InGaZnO4 in a low-density amorphous state at 5.53 g/cm³, Ga atom (neighbours O at 1.76, 1.77 and 1.80 Å; nearest metal Ga at 2.94 Å; 2.39 Å from the defect) at an O vacancy (charge +2; the missing O was bonded to 1 In, 1 Ga and 2 Zn; nearest metals Ga at 2.4 Å, In at 2.5 Å, Zn at 2.5 Å, Zn at 2.8 Å and Ga at 3.2 Å)
functional: r2SCAN
remark: not checked against measurements; a learned potential made the glass; without the cell's charged background, about 0.2 eV higher per unit of positive charge; with the core hole its sign may differ
Ga 1s BE shift (initial state only) vs. mean Ga BE of the defect-free film: 1.03 eV
change in the atom's initial-state Ga 1s binding energy on introducing the defect: 1.39 eV

gallium zinc oxide (amorphous, 5 Ga per 1 Zn), Ga atom (bonded to 4 O; 3.96 Å from the defect) at an O vacancy (charge 0; the missing O was bonded to 2 Ga and 2 Zn; nearest metals Zn at 1.6 Å, Ga at 1.6 Å, Zn at 2.2 Å, Ga at 2.3 Å and Ga at 3.2 Å)
functional: r2SCAN
remark: not checked against measurements; a learned potential made the glass; with the core hole its sign may differ
Ga 1s BE shift (initial state only) vs. mean Ga BE of the defect-free film: -0.31 eV
change in the atom's initial-state Ga 1s binding energy on introducing the defect: 0.07 eV

indium gallium oxide (amorphous, 1 In per 2 Ga), Ga atom (bonded to 4 O; 2.10 Å from the defect) at an O vacancy (charge +2; the missing O was bonded to 4 Ga; nearest metals Ga at 2.1 Å, Ga at 2.1 Å, Ga at 2.1 Å, Ga at 2.2 Å and Ga at 3.3 Å)
functional: r2SCAN
remark: not checked against measurements; a learned potential made the glass; without the cell's charged background, about 0.2 eV higher per unit of positive charge; with the core hole its sign may differ
Ga 1s BE shift (initial state only) vs. mean Ga BE of the defect-free film: 0.40 eV
change in the atom's initial-state Ga 1s binding energy on introducing the defect: 0.45 eV

a-Ga2O3, Ga atom (bonded to 4 O; 3.89 Å from the defect) at an O vacancy holding one H (charge -1; as H on metal; the missing O was bonded to 3 Ga; nearest metals Ga at 1.7 Å, Ga at 1.8 Å, Ga at 2.5 Å, Ga at 3.0 Å and Ga at 3.7 Å)
functional: r2SCAN
remark: not checked against measurements; a learned potential made the glass; metals trap two of the electrons, and in HSE06 such forms are almost never as stable as charge +1; without the cell's charged background, about 0.2 eV higher per unit of positive charge; with the core hole its sign may differ
Ga 1s BE shift (initial state only) vs. mean Ga BE of the defect-free film: 0.15 eV
change in the atom's initial-state Ga 1s binding energy on introducing the defect: -0.04 eV

a-In–Ga–Zn–O with cation ratio In:Ga:Zn = 1:1:2, Ga atom (neighbours O at 1.81, 1.84, 1.85 and 1.90 Å; nearest metal Zn at 2.84 Å), melt-quench model no. 3, without defects
functional: r2SCAN
remark: not checked against measurements; a learned potential made the glass
Ga 1s BE shift (initial state only) vs. mean Ga BE of the defect-free film: 0.31 eV

a-In–Ga–Zn–O with cation ratio In:Ga:Zn = 1:2:1, Ga atom (neighbours O at 1.84, 1.84 and 1.86 Å; H at 1.66 Å; nearest metal In at 3.01 Å; 1.66 Å from the defect) at an O vacancy holding one H (charge +1; as H on metal; the missing O was bonded to 1 In, 1 Ga and 1 Zn; nearest metals Ga at 1.8 Å, In at 2.1 Å, Zn at 2.5 Å, Ga at 2.8 Å and Zn at 3.4 Å)
functional: r2SCAN
remark: not checked against measurements; a learned potential made the glass; without the cell's charged background, about 0.2 eV higher per unit of positive charge; with the core hole its sign may differ
Ga 1s BE shift (initial state only) vs. mean Ga BE of the defect-free film: 0.30 eV
change in the atom's initial-state Ga 1s binding energy on introducing the defect: 0.63 eV

a-In–Ga–Zn–O with cation ratio In:Ga:Zn = 1:3:2, Ga atom (with a share of the trapped electrons; neighbours O at 1.85, 1.88 and 1.98 Å; nearest metal Ga at 2.40 Å; 5.26 Å from the defect) at interstitial H (charge -1; as a hydroxyl; nearest metals Zn at 2.6 Å, In at 2.6 Å, In at 2.7 Å, Ga at 3.0 Å and Ga at 3.1 Å)
functional: r2SCAN
remark: not checked against measurements; a learned potential made the glass; metals trap two of the electrons, and in HSE06 such forms are almost never as stable as charge +1; without the cell's charged background, about 0.2 eV higher per unit of positive charge; with the core hole its sign may differ
Ga 1s BE shift (initial state only) vs. mean Ga BE of the defect-free film: -0.07 eV
change in the atom's initial-state Ga 1s binding energy on introducing the defect: -0.21 eV